{"compound": "Mo2PtC (10-10) surface", "space_group": "P-3m1", "system": "7.5 Å thick film", "method": "DFT (r2SCAN)", "mean distance to the nearest neighbour [Å]": 2.238, "distance between the film's outermost nuclei [Å]": 6.285, "shortest distance between two atoms [Å]": 2.043}